GaAlO3 in P21/m by DFT (r2SCAN) → bulk modulus 192 GPa
Zr36Cd18N19 in P3m1 by DFT (r2SCAN) → shear modulus 72 GPa, Young's modulus 183 GPa
CrPa2O8 (120) in P-1, treated as non-magnetic by DFT (r2SCAN) → surface energy 0.52 J/m²
ZrFeSi in Pnma by DFT (r2SCAN) → volume 15.4 Å³ per atom
BaSc8As4Se6 in P21/m by DFT (r2SCAN) → shear modulus 37 GPa, Young's modulus 93 GPa
Hf3Pb2C2 in C2/m by DFT (r2SCAN) → formation energy -0.69 eV per atom
BaSi2 in P6/mmm by r2SCAN+rVV10 → formation energy -0.43 eV per atom; vs measured: BaSi2 (Pnma): formation enthalpy -36.6 kcal/mol (298 K)
Mg2BeZn3P4 (0001) in P-3m1 by DFT (r2SCAN) → ionization energy 4.64 eV
La4Cu2Te3 in C2/m, (20-3) surface by DFT (r2SCAN) → surface energy 0.60 J/m²
SnTaS2 in R-3m by DFT (PBEsol) → density 7.35 g/cm³, energy above competing phases 61 meV/atom, states at Fermi level 0.45 per eV per atom; vs measured: SnTaS2 (P63/mmc): density 7.31 g/cm³ (density from cell, neutron powder diffraction)
Mg10Mn3O16 in C2/m by r2SCAN+U → formation energy -2.66 eV per atom
GaVO3(OH)2 in P-1 by r2SCAN+rVV10 → bulk modulus 54 GPa
NaY2Au4 in I4/mmm by DFT (r2SCAN) → volume 22.2 Å³ per atom
GdNiO3 in Pnma by DFT (r2SCAN) → density 8.17 g/cm³, energy above competing phases -66 meV/atom, cohesive energy 5.90 eV/atom, states at Fermi level 0.11 per eV per atom
K2SbOF5 in Cm by r2SCAN+rVV10 → shear modulus 17 GPa, Young's modulus 45 GPa
CuW2N3 in P-6m2 by DFT (r2SCAN) → magnetic moment 0.00 μB per atom